Computed values

[DD-r2SCANH with spin-orbit coupling] trigonal CuLiMgSe2 (space group P3m1, #156): difference between the lowest direct and fundamental band gaps (E_dir − Eg) in DD-r2SCANH = 0.00 eV
[DD-r2SCANH with spin-orbit coupling] cubic Cu3Po4Ta (space group P-43m, #215): difference between the lowest direct and fundamental band gaps (E_dir − Eg) in DD-r2SCANH = 0.62 eV
[DD-r2SCANH with spin-orbit coupling] tetragonal Ga2GeMgP4 (space group I-4, #82): difference between the lowest direct and fundamental band gaps (E_dir − Eg) in DD-r2SCANH = 0.11 eV
[DD-r2SCANH with spin-orbit coupling] TaAsO5 (space group Ama2): difference between the lowest direct and fundamental band gaps (E_dir − Eg) in DD-r2SCANH = 0.02 eV
[DD-r2SCANH with spin-orbit coupling] Ca3CdSe4 (space group I4/mmm): difference between the lowest direct and fundamental band gaps (E_dir − Eg) in DD-r2SCANH = 0.10 eV
[DD-r2SCANH with spin-orbit coupling] GaAsO4 (space group P-421m): difference between the lowest direct and fundamental band gaps (E_dir − Eg) in DD-r2SCANH = 0.00 eV
[DD-r2SCANH with spin-orbit coupling] Sn2GeO6 (space group P21/c): difference between the lowest direct and fundamental band gaps (E_dir − Eg) in DD-r2SCANH = 0.00 eV
[DD-r2SCANH with spin-orbit coupling] monoclinic B3O9SbZn2 (space group C2/c, #15): difference between the lowest direct and fundamental band gaps (E_dir − Eg) in DD-r2SCANH = 0.12 eV
[DD-r2SCANH with spin-orbit coupling] tetragonal InO4P (space group I4_1/amd, #141): difference between the lowest direct and fundamental band gaps (E_dir − Eg) in DD-r2SCANH = 0.00 eV
[DD-r2SCANH with spin-orbit coupling] 1T-S2Zr: difference between the lowest direct and fundamental band gaps (E_dir − Eg) in DD-r2SCANH = 0.65 eV
[DD-r2SCANH with spin-orbit coupling] Li4Cu2SbP (space group Pmn21): difference between the lowest direct and fundamental band gaps (E_dir − Eg) in DD-r2SCANH = 0.43 eV
[DD-r2SCANH with spin-orbit coupling] orthorhombic F7GaPb (space group Imma, #74): difference between the lowest direct and fundamental band gaps (E_dir − Eg) in DD-r2SCANH = 0.14 eV
[DD-r2SCANH] monoclinic P4S7 (space group P2_1/c, #14): difference between the lowest direct and fundamental band gaps (E_dir − Eg) in DD-r2SCANH = 0.05 eV
[DD-r2SCANH with spin-orbit coupling] monoclinic SbSe2 (space group C2/m, #12): difference between the lowest direct and fundamental band gaps (E_dir − Eg) in DD-r2SCANH = 0.08 eV
[DD-r2SCANH with spin-orbit coupling] monoclinic P2S6Sr2 (space group P2_1/c, #14): difference between the lowest direct and fundamental band gaps (E_dir − Eg) in DD-r2SCANH = 0.00 eV
[DD-r2SCANH with spin-orbit coupling] Mg2SnSe3 (space group C2/c): difference between the lowest direct and fundamental band gaps (E_dir − Eg) in DD-r2SCANH = 0.35 eV